DFT (PBEsol) run on ZnInGaO4 (R3m), Se on O's site, ordered model, (1 Ga + 3 Zn)-coordinated O site, neutral (remark: its small supercell probably lowers the symmetry) finished: smallest eigenvalue of the on-site force-constant matrix of Se = 12.7 eV/Å², on-site IFC of Se (intermediate axis) = 13.9 eV/Å², on-site IFC of Se (stiffest axis) = 13.9 eV/Å²
DFT (r2SCAN) run on amorphous In-Zn oxide (In:Zn = 1:1), O atom (bonded to 4 Zn at 1.89 to 2.04 Å), defect-free, quenched sample 4 (remark: such values missed their lab check; a learned potential made the glass) finished: oxygen-17 quadrupolar coupling C_Q = -2.55 MHz, quadrupolar asymmetry parameter ηQ = 0.73